Calculated properties

## amorphous InGaZnO4 of low density (5.24 g/cm³), O atom (neighbours Ga at 1.85 Å (which has 4 O), Zn at 1.93 Å (4 O), In at 2.17 Å (6 O); 3.27 Å from the defect) at an O vacancy (charge 0; the missing O was bonded to 1 Ga and 2 Zn; nearest metals Ga at 1.6 Å, Zn at 1.7 Å, Zn at 2.1 Å, Zn at 2.9 Å and Ga at 3.0 Å), 1 eV broadening, energy scale calibrated to ZnO's measured peak
r2SCAN with a full core hole results
remark: such values missed their lab check; a learned potential made the glass; includes a lasting rearrangement of the glass
E$_{onset}$ (O K-edge, σ = 0.25 Mb): 531.86 eV
centre of gravity of the oxygen K-edge X-ray absorption spectrum over 528–548 eV: 538.49 eV
position of the 1st of 3 absorption peaks at the O K edge: 537.4 eV
E$_{peak}$ (O K-edge XAS, 2nd of 3 peaks): 543.7 eV
energy of the 3rd of 3 absorption maxima at the oxygen K edge: 545.8 eV